DFT results

Within DFT (r2SCAN), MgZnO2 (Pmc21) with Nb on 3.12% of the Zn sites (6.6×10²⁰ cm⁻³) (ordered alloy, periodic array of neutral dopants, at the undoped r2SCAN lattice) (remark: not checked against measurements) is found to have a difference in Fermi level depth in the conduction band (with SOC minus without, undoped host, rigid bands, equal electron count) of 0.000 eV.
The reaction O-SiH2(NHtBu)* + HCOOH → O-SiH2(O2CH)* + tBuNH2 (co-reactant's ligand exchange; following O-H* + SiH2(NHtBu)2 → O-SiH2(NHtBu)* + tBuNH2; the grafted Si is bonded to one O of the surface) on α-cristobalite SiO₂(101) with a single-silanol surface concentration of 4.9 × 10¹⁴ cm⁻² (simulation cell of area 1.63 nm²) was studied in r2SCAN+rVV10 (remark: the saddle covers only a later part of the step; so low a frequency is only rough), where its lower limit on ν_i of the TS imaginary mode equals 76 1/cm.
Within DFT (r2SCAN), vacancy-mediated Hf diffusion in Al₃Sc [Pm-3m] (starting from an Hf_Al–V_Al pair, whose minimum-energy arrangement puts Hf on the Sc sublattice) is found to have a Bader charge on Hf at the saddle point of 0.36 e, a Hf magnetic moment at the saddle point of 0 μB, a relaxation volume at the saddle point of 13.7 Å3, a d_min(Hf-Al) at the TS of 2.82 Å and a d_min(Hf-Sc) at the TS of 2.97 Å.
Within LAK on r2SCAN geometries, a Ga atom (with a share of the trapped electrons; neighbours O at 1.86, 1.90 and 1.94 Å; nearest metal Ga at 2.46 Å; 1.56 Å from the defect) at an O vacancy (charge 0; the missing O was bonded to 3 Ga and 1 Zn; nearest metals Ga at 1.6 Å, Ga at 1.8 Å, Ga at 2.1 Å, Zn at 2.7 Å and Ga at 3.5 Å) in amorphous gallium zinc oxide with an atomic Ga:Zn ratio of 5:1 (remark: such values missed their lab check; a learned potential made the glass) is found to have a quadrupole interaction constant C_Q of the ⁷¹Ga nucleus of -19.1 MHz and an EFG asymmetry parameter η of 0.57.